At the r2SCAN+rVV10 level, Al-substituted polar orthorhombic HfO2 with Al on 6.25% of cation sites and 1.56% of the O sites vacant to compensate it ((111)-oriented film at 0% epitaxial strain, biaxial, one Hf30Al2O63 special quasirandom structure, uniform switching through the Pbcm phase, oxygen ions passing through the cation planes) shows an average displacement of the anions with respect to the cations of 0.742 angstrom and an effective charge per anion over the polarization reversal path of -2.03 e.

At the r2SCAN+rVV10 level, Ce-alloyed polar Pca2₁ HfO2 with Ce on 6.25% of cation sites (zero pressure, single Hf30Ce2O64 SQS realization, uniform (no nucleation or domain walls) switching through the tetragonal phase) shows an average displacement of the anions with respect to the cations of 0.560 angstrom and an effective charge per anion over the polarization reversal path of -1.94 e.

At the r2SCAN+rVV10 level, Y-substituted polar orthorhombic ZrO2 with Y on 6.25% of cation sites and 1.56% of the O sites vacant to compensate it ((111)-oriented film at -3% epitaxial strain, biaxial, one Zr30Y2O63 special quasirandom structure, uniform switching through the Pbcm phase, oxygen ions passing through the cation planes) shows an average displacement of the anions with respect to the cations of 0.713 angstrom and an effective charge per anion over the polarization reversal path of -2.00 e.

According to r2SCAN+rVV10, wurtzite Al0.67Sc0.33N with Lu on 4.17% of the cation sites (stress-free, one quasi-random Al30Sc16Lu2N48 cell, uniform polarization reversal through the layered hexagonal structure) has an average displacement of the anions with respect to the cations of 1.022 angstrom and an effective charge per anion over the polarization reversal path of -3.03 e.